PBE+U run on Tl10FeGd3 (space group #47) finished: formation energy = 0.1 eV atom⁻¹
DFT (r2SCAN) run on ZrTi2SrO6 (space group #123) finished: formation energy = -3.1 eV atom⁻¹
DFT (PBE) run on CsAsO2 (space group #194) (remark: doubtful: it includes the strain energy of another functional's geometry) finished: formation energy = -1.0 eV atom⁻¹
SevenNet-0 (machine-learned potential) run on Ga2PbCeO6 (space group #155) finished: formation energy = -2.1 eV atom⁻¹
DFT (PBE) run on VWS2Se2 (space group #156) (remark: doubtful: it includes the strain energy of another functional's geometry) finished: formation energy = -0.8 eV atom⁻¹
DFT (PBEsol) run on MoTiTe4 (space group #187) (remark: doubtful: it includes the strain energy of another functional's geometry) finished: formation energy = -0.4 eV atom⁻¹
optB88-vdW run on W3VS5Se3 (space group P3m1) (remark: doubtful: it includes the strain energy of another functional's geometry) finished: formation energy = -0.9 eV atom⁻¹
MACE-MPA-0+D3(BJ) (machine-learned potential) run on In5P2As2Sb (space group #160) finished: formation energy = -0.1 eV atom⁻¹
SevenNet-0 (machine-learned potential) run on GaMn3N (space group #221) finished: formation energy = -0.3 eV atom⁻¹
MACE-MPA-0 (machine-learned potential) run on TiHf3C2N2 (space group #99) finished: formation energy = -1.4 eV atom⁻¹
revPBE run on MoWSe4 (space group #187) (remark: doubtful: it includes the strain energy of another functional's geometry) finished: formation energy = -0.5 eV atom⁻¹
optB88-vdW run on Bi2Sb2STe5, sheet finished: formation energy = -0.1 eV atom⁻¹